First-principles data

PBEsol run on Y migration in bulk fcc Rh (remark: the same calculation in r2SCAN missed its lab check) finished: total activation energy for diffusion = 3.47 eV